Task: estimate the r2SCAN result for Ti5Ga2C3 (R-3m).
Answer: bulk modulus B0 163 GPa

Task: estimate the r2SCAN result for intermetallic La₁₂MgNi₆ (Im3̄, cubic).
Answer: bulk modulus B0 37 GPa

Task: estimate the r2SCAN result for intermetallic NiAuBi₃ (P2₁/m, monoclinic).
Answer: bulk modulus B0 52 GPa

Q: What does r2SCAN+rVV10 give for the lithium indium iodide LiIn₂I₃ (Pnma, orthorhombic)?
A: The bulk modulus B0 is 16 GPa.